DFT results

Formula & Theory & Result \\
\hline
the Σ29 (423)[11-2] symmetric tilt grain boundary in rock-salt TiN & r²SCAN & d$_{min}$(N-N) 2.42 Å; minimum N-Ti internuclear distance 1.96 Å; d$_{min}$(Ti-Ti) 2.52 Å \\
Σ11 (113)[1-10] symmetric tilt grain boundary in rock-salt ZrN & r²SCAN & d$_{min}$(N-N) 2.88 Å; minimum N-Zr internuclear distance 2.06 Å; d$_{min}$(Zr-Zr) 3.12 Å \\
(21$\bar{3}$1) TB in TaN (WC structure) & r²SCAN & d$_{min}$(N-N) 2.81 Å; minimum N-Ta internuclear distance 2.02 Å; d$_{min}$(Ta-Ta) 2.75 Å \\